{"compound": "MnFe2Co3", "space_group": "P4/mmm", "method": "PBEsol+DMFT at 600 K with a fixed double counting, paramagnetic", "paramagnet's gap by DMFT [eV]": 0.0, "largest instantaneous local moment along one axis by DMFT [μB]": 3.58, "lasting local moment by DMFT [μB]": 3.38}
{"compound": "TaMn2", "space_group": "P63/mmc", "method": "PBEsol+DMFT at 600 K with a fixed double counting, paramagnetic", "paramagnet's gap by DMFT [eV]": 0.0, "mass enhancement by DMFT": 1.95, "electronic heat capacity coefficient γ by DMFT, per formula unit [mJ/(mol K²)]": 29.8, "largest instantaneous local moment along one axis by DMFT [μB]": 2.32, "lasting local moment by DMFT [μB]": 1.10}
{"compound": "Mn2FeB2", "space_group": "P4/mbm", "method": "r2SCAN+DMFT at 600 K with a fixed double counting, paramagnetic", "paramagnet's gap by DMFT [eV]": 0.0, "largest instantaneous local moment along one axis by DMFT [μB]": 2.12, "lasting local moment by DMFT [μB]": 0.99}
{"compound": "cubic SnCo3B", "space_group": "No. 221", "method": "r2SCAN+DMFT at 600 K with a fixed double counting, paramagnetic", "paramagnet's gap by DMFT [eV]": 0.0}
{"compound": "Fe6Ga2Al", "space_group": "C2/m", "system": "double counting: fixed, bands: r2scan, kelvin: 600", "method": "r2SCAN+DMFT at 600 K with a fixed double counting, paramagnetic", "paramagnet's gap by DMFT [eV]": 0.0, "lasting local moment by DMFT [μB]": 1.88, "largest instantaneous local moment along one axis by DMFT [μB]": 2.36}
{"compound": "orthorhombic Sn6Au4K", "space_group": "No. 70", "method": "PBEsol+DMFT at 600 K with a fixed double counting, paramagnetic", "paramagnet's gap by DMFT [eV]": 0.0, "mass enhancement by DMFT": 1.00, "electronic heat capacity coefficient γ by DMFT, per formula unit [mJ/(mol K²)]": 9.0, "largest instantaneous local moment along one axis by DMFT [μB]": 0.49, "paramagnet's largest lasting local moment along one axis by DMFT [μB]": 0.00}
{"compound": "monoclinic Al9Co2", "space_group": "No. 14", "method": "r2SCAN+DMFT at 600 K with a fixed double counting, paramagnetic", "paramagnet's gap by DMFT [eV]": 0.0, "mass enhancement by DMFT": 1.07, "instantaneous local moment by DMFT [μB]": 1.251, "lasting local moment by DMFT [μB]": 0.04}
{"compound": "tetragonal Al8Fe4Dy", "space_group": "No. 139", "system": "double counting: fixed, kelvin: 600", "method": "r2SCAN+DMFT at 600 K with a fixed double counting, paramagnetic", "remark": "4f levels left out", "paramagnet's gap by DMFT [eV]": 0.0}
{"compound": "rhombohedral Fe4Ti5Sb4", "space_group": "No. 160", "method": "PBEsol+DMFT at 600 K with a fixed double counting, paramagnetic", "paramagnet's gap by DMFT [eV]": 0.0, "mass enhancement by DMFT": 1.47, "electronic heat capacity coefficient γ by DMFT, per formula unit [mJ/(mol K²)]": 42.3, "largest instantaneous local moment along one axis by DMFT [μB]": 1.80, "paramagnet's largest lasting local moment along one axis by DMFT [μB]": 0.62}
{"compound": "cubic CoFe", "space_group": "No. 227", "method": "r2SCAN+DMFT at 600 K with a fixed double counting, paramagnetic", "paramagnet's gap by DMFT [eV]": 0.0, "largest instantaneous local moment along one axis by DMFT [μB]": 2.43, "paramagnet's largest lasting local moment along one axis by DMFT [μB]": 1.95, "measured": "CoFe (phase not stated): band gap = 0 eV (metallic, no gap)"}
{"compound": "orthorhombic Co2Si", "space_group": "No. 62", "system": "double counting: fixed, bands: pbesol, kelvin: 600", "method": "PBEsol+DMFT at 600 K with a fixed double counting, paramagnetic", "paramagnet's gap by DMFT [eV]": 0.0, "mass enhancement by DMFT": 1.58, "electronic heat capacity coefficient γ by DMFT, per formula unit [mJ/(mol K²)]": 14.4, "paramagnet's largest lasting local moment along one axis by DMFT [μB]": 0.29, "largest instantaneous local moment along one axis by DMFT [μB]": 1.41, "measured": "Co2Si (Pnma): band gap = 0 eV (metallic, no gap)"}
{"compound": "tetragonal ZnIr4Sc3", "space_group": "No. 123", "method": "PBEsol+DMFT at 600 K with a fixed double counting, paramagnetic", "paramagnet's gap by DMFT [eV]": 0.0, "mass enhancement by DMFT": 1.06, "electronic heat capacity coefficient γ by DMFT, per formula unit [mJ/(mol K²)]": 5.8, "largest instantaneous local moment along one axis by DMFT [μB]": 1.26, "paramagnet's largest lasting local moment along one axis by DMFT [μB]": 0.06}
{"compound": "hexagonal AlFeMn", "space_group": "No. 194", "system": "double counting: fixed, bands: r2scan, kelvin: 600", "method": "r2SCAN+DMFT at 600 K with a fixed double counting, paramagnetic", "paramagnet's gap by DMFT [eV]": 0.0, "lasting local moment by DMFT [μB]": 2.97, "largest instantaneous local moment along one axis by DMFT [μB]": 3.26}
{"compound": "hexagonal Ga3Ti5O", "space_group": "No. 193", "method": "r2SCAN+DMFT at 600 K with a fixed double counting, paramagnetic", "paramagnet's gap by DMFT [eV]": 0.0, "mass enhancement by DMFT": 1.24, "instantaneous local moment by DMFT [μB]": 1.598, "lasting local moment by DMFT [μB]": 0.17}
{"compound": "tetragonal Ga2Ti6N", "space_group": "No. 123", "method": "r2SCAN+DMFT at 600 K with a fixed double counting, paramagnetic", "paramagnet's gap by DMFT [eV]": 0.0, "mass enhancement by DMFT": 1.27, "electronic heat capacity coefficient γ by DMFT, per formula unit [mJ/(mol K²)]": 30.0, "instantaneous local moment by DMFT [μB]": 1.624, "lasting local moment by DMFT [μB]": 0.27}
{"compound": "trigonal CuCo2Ge2", "space_group": "No. 156", "system": "u: 10.4, j: 1.23, double counting: fixed, bands: pbesol, kelvin: 600", "method": "PBEsol+DMFT at 600 K with U = 10.4 eV, J = 1.23 eV and a fixed double counting, paramagnetic", "paramagnet's gap by DMFT [eV]": 0.0, "mass enhancement by DMFT": 1.70, "electronic heat capacity coefficient γ by DMFT, per formula unit [mJ/(mol K²)]": 19.3, "paramagnet's largest lasting local moment along one axis by DMFT [μB]": 0.44, "largest instantaneous local moment along one axis by DMFT [μB]": 1.506}